When VIr2Te3Se3 [No. 8] is calculated with DFT-PBEsol, the heat of formation is -0.3 eV/atom.
When Cs2PbSn2Te4 [No. 12] is calculated with r2SCAN-L (remark: doubtful: it includes the strain energy of another functional's geometry), the heat of formation is -0.7 eV/atom.